We ran PBE on orthorhombic LuCr5Al7 (space group Imm2) and found that its formation energy is -0.2 eV/atom.
When MoReS3Se (space group P3m1) (+1.5% biaxial strain in the (0001) plane) is calculated with PBE+D3(BJ), the strain normal to the (0001) plane is -1.226 %.
We ran PBE on monoclinic Si2GeP4 (space group P2_1/m) and found that its volume is 23 Å³/atom.
We ran r2SCAN on orthorhombic ordered Ga1.5Al1.5N2As (space group Pmm2) and found that its density is 4.854 g/cm³, its mean distance to the nearest neighbour is 2.031 Å, its lattice constant a is 3.412 Å, its lattice constant b is 3.463 Å, its lattice constant c is 14.36 Å and its mean distance from the N site to its 4 nearest neighbours is 1.987 Å.
We ran PBE on monoclinic NbGeO4 (space group P2/c) and found that its density of states within about 0.4 eV of the Fermi level is 0.275 states/eV per atom.
When monoclinic ordered Ga0.125Al0.875P (space group Pm) (+1% [010] uniaxial strain) is calculated with PBEsol, the lowest optical phonon at the zone centre (negative if imaginary) is 90.27 cm⁻¹, the mean electronic relative permittivity is 8.661 and the long-wavelength refractive index (mean over directions) is 2.943.
When trigonal Zn3S2Se (space group P3m1) is calculated with PBEsol, the electron effective mass is 0.13 m_e.
When cubic SrCdDySbO6 (space group F-43m) is calculated with SevenNet-0 (machine-learned potential), the volume is 15 Å³/atom.
When Sr2InVS6 (space group Pmm2) (at 2 GPa) is calculated with r2SCAN (remark: doubtful: the gap is so narrow that the bands may be crossed or inverted), the calculated smallest direct gap is 0.686 eV.
We ran PBEsol on tetragonal RuIrCuAl (space group P4mm) (remark: without LO-TO splitting) and found that its highest zone-center phonon is 337 cm-1.
When gamma-zirconium monohydride (at 6 GPa) is calculated with r2SCAN, the density of states within about 0.2 eV of the Fermi level is 0.453 states/eV per atom and the mean Fermi velocity is 4.115 10⁵ m/s.
When orthorhombic Zr2MoRu3Si3 (space group Amm2) is calculated with PET-OMAD-S (machine-learned potential), the formation energy is -0.8 eV/atom.
When hexagonal Sr3V7B2 (space group P6_3/mmc) is calculated with PBE, the calculated gap between filled and empty bands at the mesh's k-points, which can be wider than the band gap (0 if under 0.1 eV) is 0.00 eV.
When trigonal Hf2ZrS5Se (space group P3m1) ((0001) in-plane biaxial strain of -0.75%) is calculated with r2SCAN+D3(BJ), the hole mass (harmonic mean over directions) is 0.328 m_e, the energy relative to the unstrained cell is 1.509 meV/atom and the mean in-plane stress, positive in tension is -1.329 GPa.
We ran PBE+U on Ba2MnAlO5 (space group Imma) and found that its volume is 15 Å³/atom.
When monoclinic YScIn2N4 (space group Cm) is calculated with PET-OMAD-S (machine-learned potential), the volume is 13 Å³/atom.